Calculated properties

compound  space group  case  theory  remark  result
C4H2N10O7  Pc  -  HSE06+D3(BJ)  -  theoretical band gap 3.20 eV
hafnium zirconium rhodium antimonide (Hf3Zr3RhSb2)  No. 189  -  PET-MAD-S 1.6 (machine-learned potential)  -  shear modulus (Hill average) 54.31 GPa; Young's modulus (Hill average) 140.6 GPa; elastic constant C11 193.8 GPa; elastic constant C12 83.53 GPa; elastic constant C13 84.92 GPa; elastic constant C33 141.1 GPa
TaVSi2As2  No. 99  under biaxial strain of +3.6% in the (110) plane  r2SCAN  -  strain normal to the (110) plane -1.171 %
BaSrSe2O8  No. 164  -  SevenNet-0 (machine-learned potential)  -  lowest optical phonon at the zone centre (negative if imaginary) -41.19 cm⁻¹
CaRuC  P4/nmm  on the lattice of CaFeC  r2SCAN  -  density of states within about 0.2 eV of the Fermi level 0.631 states/eV per atom
ordered Cr2Al0.5Ga0.5  No. 129  -  r2SCAN+rVV10  doubtful: it includes the strain energy of another functional's geometry  energy of formation 0.07 eV/atom
lead mercury telluride (Pb4HgTe5)  No. 139  under biaxial strain of -1% in the (001) plane  r2SCAN  -  energy relative to the unstrained cell 2.478 meV/atom; mean in-plane stress, positive in tension -1.075 GPa
Sn2PtS3Se3  No. 156  under biaxial strain of -0.8% in the (0001) plane  HSE06+D3  -  strain normal to the (0001) plane 0.899 %